DFT results

- orthorhombic YSF (Pnma, #62), -1% (001) biaxial strain: TASK calculated E$_g$ 4.37 eV
- trigonal HfTa$_2$C$_3$ (hafnium tantalum carbide) (P$\bar{3}$m1, #164): HSE06 calculated E$_g$ 0.00 eV
- tetragonal YRh$_2$GeAs (I4mm, #107): r2SCAN calculated E$_g$ 0.00 eV
- trigonal ordered Mg$_{0.25}$Hg$_{0.125}$Zn$_{0.625}$Se (P3m1, #156), uniaxial strain ∥ [11$\bar{2}$0]: -1.5%: HSE06 calculated E$_g$ 1.47 eV
- cubic HfPdGe (hafnium palladium germanide) (F$\bar{4}$3m, #216): GW (G₀W₀@PBE) calculated E$_g$ 0.90 eV
- tetragonal BeHgSn$_2$As$_4$ (beryllium mercury tin arsenide) (I$\bar{4}$2m, #121): ωB97X calculated E$_g$ 4.27 eV
- γ''-NbNi3 (I4/mmm), +2% uniaxial strain along [001]: HSE06 calculated E$_g$ 0.00 eV
- hexagonal La$_2$ScAlO$_6$ (lanthanum scandium aluminum oxide) (P$\bar{6}$m2, #187): r²SCAN+D3(BJ)-ATM calculated E$_g$ 1.98 eV
- NiGe (P4/nmm), -4.5% biaxial strain in the (110) plane, other dimensions held: HISS calculated E$_g$ 0.00 eV
- monoclinic Ga$_4$N$_3$P (Cm, #8): HSE06 calculated E$_g$ 0.41 eV
- Hf3TaCN3 (P4/mmm): HISS calculated E$_g$ 0.00 eV
- rhombohedral BaB$_2$PbO$_6$ (R$\bar{3}$, #148): DD-r²SCANH calculated E$_g$ 4.90 eV
- tetragonal TaNbAl intermetallic (I4mm, #107): HSE12s calculated E$_g$ 0.00 eV
- AuAsO4 (C2/c): PBEsol+D3(BJ) calculated E$_g$ 1.86 eV
- hexagonal Ta$_2$NbN$_3$ (tantalum niobium nitride) (P$\bar{6}$2c, #190): HISS+SOC calculated E$_g$ 0.00 eV
- GeSi3O8 (Pmmm): B3LYP calculated E$_g$ 6.42 eV
- monoclinic ordered Cd$_{0.25}$Hg$_{0.25}$Zn$_{0.5}$S (Cm, #8), pressure: 2 GPa: LDA calculated E$_g$ 0.89 eV
- monoclinic In$_5$GaN$_6$ (indium gallium nitride) (P2/m, #10): r2SCAN calculated E$_g$ 0.35 eV
- Cu2InBTe2Se2 (P1): GW (G₀W₀@r²SCAN) calculated E$_g$ 1.20 eV
- monoclinic Ba$_2$Ta$_2$O$_7$ (barium tantalum oxide) (C2/m, #12): HSE06 calculated E$_g$ 5.82 eV
- hexagonal LiCaAs (lithium calcium arsenide) (P$\bar{6}$m2, #187): PBEsol0 calculated E$_g$ 1.53 eV
- hexagonal BaHOCl (P6$_3$mc, #186), keeping the BaHOBr lattice: HISS+SOC calculated E$_g$ 6.89 eV
- rhombohedral Al$_3$B$_2$As$_5$ (R3m, #160), +1.2% (10$\bar{1}$0) biaxial strain: HSE06 calculated E$_g$ 1.16 eV
- tetragonal Cs$_2$Rb$_2$OBr$_2$ (I4/mmm, #139): HSE06 calculated E$_g$ 2.08 eV
- Al2BAs3 (P3m1), +0.5% uniaxial strain along [0001]: HSEsol calculated E$_g$ 1.18 eV
- rhombohedral BeHg$_3$TeS$_3$ (R3m, #160), uniaxial strain ∥ [1$\bar{1}$00]: -2.4%: DD-r²SCANH calculated E$_g$ 1.25 eV
- BaCaPt2O6 (Amm2): DD-r²SCANH calculated E$_g$ 2.71 eV
- tetragonal VF$_5$ (vanadium fluoride) (P4/n, #85): rVV10 calculated E$_g$ 3.13 eV
- D022 WNi$_3$: PBEsol+SOC calculated E$_g$ 0.00 eV
- PtCl2Br2 (P2/m, monoclinic): HSE06+D3(BJ) (remark: doubtful) calculated E$_g$ 1.64 eV
- orthorhombic Mg$_3$HfTi$_2$Zr$_3$Pd$_3$ (Cmm2, #35): HSE06 calculated E$_g$ 0.00 eV
- cubic Ra$_2$LaFeO$_6$ (radium lanthanum iron oxide) (Fm$\bar{3}$m, #225): r2SCAN (remark: not the ground state) calculated E$_g$ 1.14 eV